Simulation summary

crystal; symmetry; functional; total energy with respect to the P41212 structure [meV per atom]
SiO2; Fd-3m; DFT-PBEsol; 10.02